the gas-phase ligand exchange RhCl3 + GeH4 → RhHCl2 + GeH3Cl by ωB97X-D3(BJ) → Rh-H distance (new bond in the first product) 1.51 Å, Rh-H Mayer bond order (new bond in the first product) 0.94, Hirshfeld charge on the Rh in the first product 0.44 e, Ge-Cl distance (new bond in the second product) 2.15 Å, Ge-Cl Mayer bond order (new bond in the second product) 1.01, Hirshfeld charge on the Ge in the second product 0.33 e